First-principles data

formula, space group, system, functional, remark, result
wurtzite GaN, P63mc, "Ca on Ga's site next to Fe on Ga's site, in its lowest form at each charge", HSE, not checked against measurements, "CTL (0/-1) referenced to the valence band edge, cell volume changed hydrostatically by -1.5% 0.808 eV; CTL (0/-1) referenced to the valence band edge, cell volume changed hydrostatically by +1.5% 0.750 eV; ε(0/-1) − E_VBM at -2% biaxial (001) strain 0.787 eV; ε(0/-1) − E_VBM at +2% biaxial (001) strain 0.674 eV; Fermi level above E_V at which the stable charge state changes between 0 and -1, for the lowest-energy defect orientation at -1% strain under uniaxial stress along [100] 0.739 eV; Fermi level above E_V at which the stable charge state changes between 0 and -1, for the lowest-energy defect orientation at +1% strain under uniaxial stress along [100] 0.747 eV"
α-quartz SiO2, P3_221, "C(O)-Cu(i), lowest-energy configuration for each charge state", HSE, the spin is unsure; the supercell may bias an open shell's anisotropy; not checked against measurements, "CTL (+1/0) referenced to the valence band edge, cell volume changed hydrostatically by -1.5% 3.116 eV; CTL (+1/0) referenced to the valence band edge, cell volume changed hydrostatically by +1.5% 3.061 eV; ε(+1/0) − E_VBM at -2% biaxial (001) strain 3.155 eV; ε(+1/0) − E_VBM at +2% biaxial (001) strain 3.018 eV; Fermi level above E_V at which the stable charge state changes between +1 and 0, for the lowest-energy defect orientation at -1% strain under uniaxial stress along [100] 3.112 eV; Fermi level above E_V at which the stable charge state changes between +1 and 0, for the lowest-energy defect orientation at +1% strain under uniaxial stress along [100] 3.070 eV"
Ge, -, "In(Ge)-V(Ge), lowest-energy configuration for each charge state", HSE, the spin is unsure, "CTL (-1/-2) referenced to the valence band edge, cell volume changed hydrostatically by -1.5% 0.437 eV; CTL (-1/-2) referenced to the valence band edge, cell volume changed hydrostatically by +1.5% 0.416 eV; thermodynamic transition level -1/-2 above the valence band edge for -2% biaxial strain on (001), in the most stable defect orientation 0.289 eV; thermodynamic transition level -1/-2 above the valence band edge for +2% biaxial strain on (001), in the most stable defect orientation 0.205 eV; Fermi level above E_V at which the stable charge state changes between -1 and -2, for the lowest-energy defect orientation at -1% strain under uniaxial stress along [110] 0.342 eV; Fermi level above E_V at which the stable charge state changes between -1 and -2, for the lowest-energy defect orientation at +1% strain under uniaxial stress along [110] 0.343 eV"
cassiterite (SnO2), -, "N(O)-Nb(Sn), lowest-energy configuration for each charge state", HSE, the pair may not be bound; the supercell may bias an open shell's anisotropy; its two charges lie on unlike sites or axes; not checked against measurements, "CTL (+1/0) referenced to the valence band edge, cell volume changed hydrostatically by -1.5% 1.378 eV; CTL (+1/0) referenced to the valence band edge, cell volume changed hydrostatically by +1.5% 1.415 eV; ε(+1/0) − E_VBM at -2% biaxial (001) strain 1.339 eV; ε(+1/0) − E_VBM at +2% biaxial (001) strain 1.463 eV; (+1/0) charge transition level above the VBM at -1% strain under uniaxial stress along [100] 1.393 eV; (+1/0) charge transition level above the VBM at +1% strain under uniaxial stress along [100] 1.405 eV"
gallium arsenide (GaAs), -, "point defect Re(Ga), lowest-energy configuration for each charge state", HSE, a doubtful electronic state, "CTL (+1/0) referenced to the valence band edge, cell volume changed hydrostatically by -1.5% 0.269 eV; CTL (+1/0) referenced to the valence band edge, cell volume changed hydrostatically by +1.5% 0.301 eV; ε(+1/0) − E_VBM at -2% biaxial (001) strain 0.197 eV; ε(+1/0) − E_VBM at +2% biaxial (001) strain 0.183 eV; (+1/0) charge transition level above the VBM at -1% strain under uniaxial stress along [110] 0.224 eV; (+1/0) charge transition level above the VBM at +1% strain under uniaxial stress along [110] 0.255 eV"
4H-SiC, P6_3mc, "B(Si)-V(Si), lowest-energy configuration for each charge state", HSE, the spin is unsure; the pair may not be bound; its two charges lie on unlike sites or axes; not checked against measurements, "CTL (-2/-3) referenced to the valence band edge, cell volume changed hydrostatically by -1.5% 2.722 eV; CTL (-2/-3) referenced to the valence band edge, cell volume changed hydrostatically by +1.5% 2.650 eV; ε(-2/-3) − E_VBM at -2% biaxial (001) strain 2.606 eV; ε(-2/-3) − E_VBM at +2% biaxial (001) strain 2.548 eV; Fermi level above E_V at which the stable charge state changes between -2 and -3, for the lowest-energy defect orientation at -1% strain under uniaxial stress along [100] 2.621 eV; Fermi level above E_V at which the stable charge state changes between -2 and -3, for the lowest-energy defect orientation at +1% strain under uniaxial stress along [100] 2.641 eV"
Si, -, "Au(Si)-Sb(Si), lowest-energy configuration for each charge state", HSE, the spin is unsure, "CTL (0/-1) referenced to the valence band edge, cell volume changed hydrostatically by -1.5% 0.796 eV; CTL (0/-1) referenced to the valence band edge, cell volume changed hydrostatically by +1.5% 0.781 eV; thermodynamic transition level 0/-1 above the valence band edge for -2% biaxial strain on (001), in the most stable defect orientation 0.788 eV; thermodynamic transition level 0/-1 above the valence band edge for +2% biaxial strain on (001), in the most stable defect orientation 0.753 eV; Fermi level above E_V at which the stable charge state changes between 0 and -1, for the lowest-energy defect orientation at -1% strain under uniaxial stress along [110] 0.770 eV; Fermi level above E_V at which the stable charge state changes between 0 and -1, for the lowest-energy defect orientation at +1% strain under uniaxial stress along [110] 0.779 eV"
c-BN, -, "C(B)-C(B), lowest-energy configuration for each charge state", HSE, the pair may not be bound; not checked against measurements, "CTL (+2/+1) referenced to the valence band edge, cell volume changed hydrostatically by -1.5% 4.069 eV; CTL (+2/+1) referenced to the valence band edge, cell volume changed hydrostatically by +1.5% 3.930 eV; thermodynamic transition level +2/+1 above the valence band edge for -2% biaxial strain on (001), in the most stable defect orientation 4.017 eV; thermodynamic transition level +2/+1 above the valence band edge for +2% biaxial strain on (001), in the most stable defect orientation 3.619 eV; Fermi level above E_V at which the stable charge state changes between +2 and +1, for the lowest-energy defect orientation at -1% strain under uniaxial stress along [110] 3.915 eV; Fermi level above E_V at which the stable charge state changes between +2 and +1, for the lowest-energy defect orientation at +1% strain under uniaxial stress along [110] 3.821 eV"
copper oxide (Cu2O), Pn-3m, "Cl(O)-V(Cu), lowest-energy configuration for each charge state", HSE, the supercell may bias an open shell's anisotropy; not checked against measurements, "CTL (0/-1) referenced to the valence band edge, cell volume changed hydrostatically by -1.5% 1.963 eV"